crystal  symmetry  theory  remark  ΔE_mix vs. I4mm SrAuZn3 and I4mm SrAuSi3 [meV/atom]
Sr2Au2Zn3Si3  C2  optPBE-vdW  doubtful: the cell and its end members may not have kept one structure  24.93